DFT results

When HgGeS (P3m1) (ε_biax = -2.4% in the (0001) plane) is calculated with HSE06, the calculated min. direct gap is 1.299 eV.
When MgCd₃SeTe₃ (Pm) is calculated with HSEsol, the calculated min. direct gap is 1.383 eV.
When TaNi₆In (P4/mmm) is calculated with HISS+SOC, the calculated energy band gap is 0.00 eV.
When BeO2 (Pa-3) is calculated with HLE16 (remark: doubtful), the orientationally averaged effective hole mass (harmonic average) is 1.308 m0.
When InGa₂BPN₃ (Cm) is calculated with HISS, the average volume per atom is 12.3 Å³ per atom.
When GeSiO₄ (Cmmm) (ε_biax = +2% in the (001) plane) is calculated with PET-MAD-S 1.6 (machine-learned potential), the strain-induced change in total energy is 8.881 meV atom⁻¹ and the average in-plane stress (tensile positive) is 7.910 GPa.
We ran MACE-MPA-0 (machine-learned potential) on BeZn3S4 (I-42m) and found that its Voigt–Reuss–Hill shear modulus is 38.70 GPa, its Young's modulus (Voigt–Reuss–Hill average) is 99.42 GPa, its stiffness matrix element C11 is 108.5 GPa, its stiffness matrix element C12 is 61.03 GPa, its stiffness matrix element C13 is 61.60 GPa and its stiffness matrix element C33 is 106.6 GPa.
We ran MACE-MPA-0 (machine-learned potential) on C₃Si₇ (R3m) and found that its formation energy is 0.28 eV per atom.
We ran r2SCAN on Rb2LiBi (Cmcm) (+2% biaxial strain in the (001) plane) and found that its lowest zone-center optical phonon frequency (negative if imaginary) is 40.49 cm-1.
We ran r2SCAN on Ti₄NbCo₅ (P4/mmm) and found that its formation energy is -0.37 eV per atom.
When Rb₂LaYO₄ (P2/m) is calculated with SCAN, the orientationally averaged effective hole mass (harmonic average) is 1.143 m0.
We ran r2SCAN on TaRhNi₄ (F4̄3m) (ε_biax = +1.5% in the (001) plane) and found that its lowest zone-center optical phonon frequency (negative if imaginary) is 108.5 cm-1.
We ran LDA on BaPt₂As (I4̄2d) (uniaxial [110] strain of -1%) and found that its average volume per atom is 26.3 Å³ per atom.
When TiPtGa (P6₃/mmc) is calculated with HISS+SOC, the density of electronic states g(E) within roughly 0.2 eV on either side of the Fermi level is 0.371 states/eV per atom.
When CsSr₂SbO (P4/mmm) is calculated with r2SCAN (remark: doubtful: the gap is so narrow that the bands may be inverted), the electron band mass is 0.15 m0.
We ran HSE06 on LiGaSSe (I2₁2₁2₁) (ε_biax = -3% in the (010) plane) and found that its average volume per atom is 20.9 Å³ per atom.